Calculated properties

* tetragonal Ca2Ge7O16 (P-4b2): HSE06 hybrid DFT formation energy from the elements -2.0 eV/atom